lanthanum dititanate (No. 4), Cu_Ti by r2SCAN, against HSE06's band edges → donor energy level below the bottom of the conduction band 3.12 eV, defect acceptor level above the valence band edge 1.36 eV, distance of the deepest charge transition level from the closer band edge 2.19 eV
Mg2CdSeS2 (Cmc21), interstitial Al by r2SCAN+rVV10, against HSE06's band edges → donor energy level below the bottom of the conduction band 0.41 eV, defect acceptor level above the valence band edge 3.03 eV, distance of the deepest charge transition level from the closer band edge 1.63 eV
germanium diselenide (No. 43), Naᵢ by r2SCAN, against HSE06's band edges (remark: relaxed again to a volume 10% larger than its try's) → donor energy level below the bottom of the conduction band 0.51 eV, distance of the deepest charge transition level from the closer band edge 0.51 eV
Ga₃Sr₃Ge₂SbO₁₄ (No. 150), Liᵢ by r2SCAN, against HSE06's band edges → donor energy level below the bottom of the conduction band 0.41 eV, defect acceptor level above the valence band edge 4.64 eV, distance of the deepest charge transition level from the closer band edge 0.41 eV